Computed values

1. Au3In4Sb2 [P3m1], Zn substituting for Au (next to 7 In and 1 Sb), 1 in 12: BEEF-vdW average DOS within approximately ±0.4 eV of the Fermi level 0.365 states/eV per atom
2. monoclinic RbTlCdSe₂ [C2/m, monoclinic], (010)-oriented surface, 8.8 Å thick layer: DFT-r2SCAN IP 4.28 eV
3. isokite (CaMgPO₄F), neutral vacancy on the F sublattice (V_F), cell size N_atoms = 32: DFT-HSE06 calculated largest energy gap near the Fermi level 4.067 eV, calculated gap between the highest occupied and lowest unoccupied levels 2.089 eV, total spin moment m_s of the cell 1 Bohr magnetons, largest on-site spin moment 0.050 Bohr magnetons
4. tetragonal Pt₈Ga [I4/mmm, tetragonal], Ir at the Pt position (Ir_Pt) (next to 2 Ga and 10 Pt), 1 in every 24 substituted: r2SCAN+SOC (remark: doubtful: it includes the strain energy of another functional's geometry) substitutional energy 0.46 eV
5. tetragonal ErAu₄ [I4/m, tetragonal]: DFT-HSE06 calculated bandgap 0.00 eV
6. monoclinic Hf₅Ti₃C₈ [Cm, monoclinic], N at the C position (N_C) (site 4 of 8), 1 in every 24 substituted: DFT-r2SCAN unit-cell parameter a 5.557 angstrom, b lattice parameter 3.209 angstrom, c 20.90 angstrom, doped-site bond distance d_avg, averaged over the 6 nearest neighbours 2.302 angstrom, relative variation of the volume per atom -0.275 %
7. 2H delafossite silver aluminate, Co at the Ag position (Co_Ag), 1 in every 8 substituted: DFT-r2SCAN total spin moment m_s of the cell 2.002 Bohr magnetons, largest on-site spin moment 2.033 Bohr magnetons
8. TaNbIn [I4mm]: PET-OMAD-S (machine-learned potential) average volume per atom 18.8 Å3/atom